Computed values

Crystal; System; Theory; Remark; Final-state energy with products adsorbed, relative to reactants at infinite separation [eV]
bare (110) face of tungsten; "reaction MoO2(acac)2 → C10H13MoO6* + H* (by C-H scission; MoO2(acac)2 = bis(acetylacetonato)dioxomolybdenum) at a full inhibitor layer of aniline (bound by aniline → C6H6N* + ½ H2; 2.7 per nm²), supercell area of 1.48 nm²"; r²SCAN+rVV10; "not checked against measurements; a product has no bond to the surface, and might desorb"; -1.27